Computed values

Compound; Symmetry; System; Functional; Remark; E_f [eV]
CoRhY2C; P4/mmm; neutral Rh antisite on the Co site (Rh_Co), vs. pure elements, 30 atoms/cell; MS1; doubtful: it includes the strain energy of another functional's geometry; -0.27
Pd2AuSn; P4/mmm; neutral Pd vacancy (next to 4 Au, 4 Pd and 4 Sn), 32-atom cell, from the pure elements; DFT-r2SCAN; -; 0.88